Within r2SCAN shifted to the HSE06 gap+SOC, Tl2US2Br4 (C2/m, No. 12) is found to have a calculated blueshift of the absorption onset from the bandgap of 0.11 eV, a direct absorption edge (α = 10 μm⁻¹) of 3.26 eV, a linear absorption coefficient (direct transitions, 589 nm) of 0.00 per μm and an ideal solar cell efficiency η (thickness L = 0.5 μm, direct absorption) of 14.7 %. K3NdBi2Se6 (potassium neodymium bismuth selenide) (C2/m, No. 12) was studied in r2SCAN+rVV10 shifted to the HSE06 gap (remark: 4f levels left out), where its calculated blueshift of the absorption onset from the bandgap equals 0.37 eV, its direct absorption edge (α = 10 μm⁻¹) equals 3.05 eV, its linear absorption coefficient (direct transitions, 589 nm) equals 0.00 per μm and its ideal solar cell efficiency η (thickness L = 0.5 μm, direct absorption) equals 4.6 %. Tl2Mn2TiSe4 (thallium manganese titanium selenide) (C2/m, No. 12) was studied in r2SCAN shifted to the HSE06 gap, where its calculated blueshift of the absorption onset from the bandgap equals 0.10 eV, its direct absorption edge (α = 10 μm⁻¹) equals 1.48 eV, its linear absorption coefficient (direct transitions, 589 nm) equals 9.3 per μm and its ideal solar cell efficiency η (thickness L = 0.5 μm, direct absorption) equals 30.2 %. Bi2O2S (Pnnm, No. 58) was studied in r2SCAN shifted to the HSE06 gap, where its calculated blueshift of the absorption onset from the bandgap equals 1.04 eV, its direct absorption edge (α = 10 μm⁻¹) equals 2.89 eV, its linear absorption coefficient (direct transitions, 589 nm) equals 0.27 per μm and its ideal solar cell efficiency η (thickness L = 0.5 μm, direct absorption) equals 9.1 %. Within r2SCAN+rVV10 shifted to the HSE06 gap, Rb2K2BeP2 (rubidium potassium beryllium phosphide) (R-3m, No. 166) is found to have a calculated blueshift of the absorption onset from the bandgap of 0.78 eV, a direct absorption edge (α = 10 μm⁻¹) of 2.79 eV, a linear absorption coefficient (direct transitions, 589 nm) of 0.19 per μm and an ideal solar cell efficiency η (thickness L = 0.5 μm, direct absorption) of 10.8 %. Within r2SCAN+U shifted to the HSE06 gap, Na2CeUCl8 (P2/m) is found to have a calculated blueshift of the absorption onset from the bandgap of 0.00 eV, a direct absorption edge (α = 10 μm⁻¹) of 4.93 eV, a linear absorption coefficient (direct transitions, 589 nm) of 0.00 per μm and an ideal solar cell efficiency η (thickness L = 0.5 μm, direct absorption) of 3.4 %. CaDyCuTe3 (calcium dysprosium copper telluride) (P2_1/m, No. 11) was studied in r2SCAN+rVV10 shifted to the HSE06 gap (remark: 4f levels left out), where its calculated blueshift of the absorption onset from the bandgap equals 0.89 eV, its direct absorption edge (α = 10 μm⁻¹) equals 2.67 eV, its linear absorption coefficient (direct transitions, 589 nm) equals 1.8 per μm and its ideal solar cell efficiency η (thickness L = 0.5 μm, direct absorption) equals 14.8 %. Within r2SCAN shifted to the HSE06 gap, NdGdS3 (neodymium gadolinium sulfide) (Cmcm, No. 63) (remark: 4f levels left out) is found to have a calculated blueshift of the absorption onset from the bandgap of 1.11 eV, a direct absorption edge (α = 10 μm⁻¹) of 3.14 eV, a linear absorption coefficient (direct transitions, 589 nm) of 0.088 per μm and an ideal solar cell efficiency η (thickness L = 0.5 μm, direct absorption) of 8.0 %. Within r2SCAN shifted to the HSE06 gap+SOC, Na4CdU3N8 (sodium cadmium uranium nitride) (R-3m, No. 166) is found to have a calculated blueshift of the absorption onset from the bandgap of 0.10 eV, a direct absorption edge (α = 10 μm⁻¹) of 3.04 eV, a linear absorption coefficient (direct transitions, 589 nm) of 0.00 per μm and an ideal solar cell efficiency η (thickness L = 0.5 μm, direct absorption) of 18.3 %. Within r2SCAN shifted to the HSE06 gap, Cu4I2BrCl (I-42m, No. 121) is found to have a calculated blueshift of the absorption onset from the bandgap of 0.03 eV, a direct absorption edge (α = 10 μm⁻¹) of 4.12 eV, a linear absorption coefficient (direct transitions, 589 nm) of 0.00 per μm and an ideal solar cell efficiency η (thickness L = 0.5 μm, direct absorption) of 14.7 %. Within r2SCAN shifted to the HSE06 gap, AgZr2TeO8 (C2/m, No. 12) is found to have a calculated blueshift of the absorption onset from the bandgap of 0.17 eV, a direct absorption edge (α = 10 μm⁻¹) of 2.27 eV, a linear absorption coefficient (direct transitions, 589 nm) of 0.00 per μm and an ideal solar cell efficiency η (thickness L = 0.5 μm, direct absorption) of 15.7 %. Within r2SCAN+rVV10 shifted to the HSE06 gap, Pr2USe5 (praseodymium uranium selenide) (Pnma, No. 62) (remark: 4f levels left out) is found to have a calculated blueshift of the absorption onset from the bandgap of 0.05 eV, a direct absorption edge (α = 10 μm⁻¹) of 2.75 eV, a linear absorption coefficient (direct transitions, 589 nm) of 4.5 per μm and an ideal solar cell efficiency η (thickness L = 0.5 μm, direct absorption) of 28.2 %. Na2NiPdF8 (Cmmm) was studied in r2SCAN+U shifted to the HSE06 gap, where its calculated blueshift of the absorption onset from the bandgap equals 0.07 eV, its direct absorption edge (α = 10 μm⁻¹) equals 4.07 eV, its linear absorption coefficient (direct transitions, 589 nm) equals 0.00 per μm and its ideal solar cell efficiency η (thickness L = 0.5 μm, direct absorption) equals 8.9 %. Within r2SCAN+rVV10 shifted to the HSE06 gap, CsRbTiSe2S (C2/m, No. 12) is found to have a calculated blueshift of the absorption onset from the bandgap of 0.07 eV, a direct absorption edge (α = 10 μm⁻¹) of 3.16 eV, a linear absorption coefficient (direct transitions, 589 nm) of 0.00 per μm and an ideal solar cell efficiency η (thickness L = 0.5 μm, direct absorption) of 15.1 %. SrSnSe2 (strontium tin selenide) (Cm, No. 8) was studied in r2SCAN+rVV10 shifted to the HSE06 gap, where its calculated blueshift of the absorption onset from the bandgap equals 0.05 eV, its direct absorption edge (α = 10 μm⁻¹) equals 1.52 eV, its linear absorption coefficient (direct transitions, 589 nm) equals 30 per μm and its ideal solar cell efficiency η (thickness L = 0.5 μm, direct absorption) equals 22.2 %. Within r2SCAN shifted to the HSE06 gap, Cs2AgF6 (cesium silver fluoride) (I4/mmm, No. 139) is found to have a calculated blueshift of the absorption onset from the bandgap of 0.02 eV, a direct absorption edge (α = 10 μm⁻¹) of 4.08 eV, a linear absorption coefficient (direct transitions, 589 nm) of 3.0 per μm and an ideal solar cell efficiency η (thickness L = 0.5 μm, direct absorption) of 8.6 %. Sr2Cu2ZrSe5 (strontium copper zirconium selenide) (C2/m, No. 12) was studied in r2SCAN shifted to the HSE06 gap, where its calculated blueshift of the absorption onset from the bandgap equals 0.24 eV, its direct absorption edge (α = 10 μm⁻¹) equals 2.17 eV, its linear absorption coefficient (direct transitions, 589 nm) equals 5.0 per μm and its ideal solar cell efficiency η (thickness L = 0.5 μm, direct absorption) equals 17.8 %. Within r2SCAN shifted to the HSE06 gap, ErHPo (P-6m2, No. 187) (remark: 4f levels left out) is found to have a calculated blueshift of the absorption onset from the bandgap of 0.24 eV, a direct absorption edge (α = 10 μm⁻¹) of 2.86 eV, a linear absorption coefficient (direct transitions, 589 nm) of 0.00 per μm and an ideal solar cell efficiency η (thickness L = 0.5 μm, direct absorption) of 15.5 %. Within r2SCAN shifted to the HSE06 gap, Li4NpS5 (lithium neptunium sulfide) (I4/m, No. 87) is found to have a calculated blueshift of the absorption onset from the bandgap of 0.05 eV and a direct absorption edge (α = 10 μm⁻¹) of 1.70 eV. Pb2TeBr2 (P-3m1, No. 164) was studied in r2SCAN shifted to the HSE06 gap+SOC, where its calculated blueshift of the absorption onset from the bandgap equals 0.02 eV, its direct absorption edge (α = 10 μm⁻¹) equals 2.23 eV, its linear absorption coefficient (direct transitions, 589 nm) equals 8.8 per μm and its ideal solar cell efficiency η (thickness L = 0.5 μm, direct absorption) equals 31.5 %. HgI3 (mercury iodide) (C2, No. 5) was studied in r2SCAN+rVV10 shifted to the HSE06 gap, where its calculated blueshift of the absorption onset from the bandgap equals 0.10 eV, its direct absorption edge (α = 10 μm⁻¹) equals 2.67 eV, its linear absorption coefficient (direct transitions, 589 nm) equals 0.00 per μm and its ideal solar cell efficiency η (thickness L = 0.5 μm, direct absorption) equals 11.9 %. Within r2SCAN shifted to the HSE06 gap, AgAsOSe (P21) is found to have a calculated blueshift of the absorption onset from the bandgap of 0.08 eV, a direct absorption edge (α = 10 μm⁻¹) of 2.78 eV, a linear absorption coefficient (direct transitions, 589 nm) of 0.00 per μm and an ideal solar cell efficiency η (thickness L = 0.5 μm, direct absorption) of 18.3 %. CsCoRe2O8 (C2/m) was studied in r2SCAN+U shifted to the HSE06 gap, where its calculated blueshift of the absorption onset from the bandgap equals 0.02 eV, its direct absorption edge (α = 10 μm⁻¹) equals 1.11 eV, its linear absorption coefficient (direct transitions, 589 nm) equals 3.2 per μm and its ideal solar cell efficiency η (thickness L = 0.5 μm, direct absorption) equals 20.9 %. CsLaTe2 (cesium lanthanum telluride) (R-3m, No. 166) was studied in r2SCAN+rVV10 shifted to the HSE06 gap, where its calculated blueshift of the absorption onset from the bandgap equals 0.52 eV, its direct absorption edge (α = 10 μm⁻¹) equals 2.83 eV, its linear absorption coefficient (direct transitions, 589 nm) equals 0.00 per μm and its ideal solar cell efficiency η (thickness L = 0.5 μm, direct absorption) equals 6.3 %.